DFT results

crystal	method	closest atomic contact across the interface [Å]	interface dipole barrier [eV]
L12 VRh3(100)/rock-salt MgO(100)	r²SCAN+rVV10	2.10	2.94
hexagonal Ni3N(0001)/tetragonal Ca4As2O(101)	r²SCAN+rVV10	2.38	3.12